DFT results

Pt$_{4}$AgTiCu$_{4}$ (Pmmm), ε$_{biax}$ = -4.5% in the (100) plane by optB88-vdW => density of states within about 0.2 eV of the Fermi level 0.413 states/eV per atom, energy relative to the unstrained cell 34.24 meV/atom, mean in-plane stress, positive in tension -8.217 GPa